clean (0001) surface of ruthenium, surface Ru atom (bonded to 9 Ru, and to Si and I of the adsorbate; 0.1 Å above the adsorbate-free surface's top heavy atom) beside reacted SiH2I2 (split into Si (on Ru), 2 × H (on Ru) and 2 × I (on Ru)), adsorbed at a surface density of 0.99 × 10¹⁴ per cm²
functional: r2SCAN on r2SCAN+rVV10 geometries
remark: other products may be lower
ground-state partial charge on Ru from Bader analysis: -0.13 e
Bader charge of Ru with the core hole (hole charge included): -0.38 e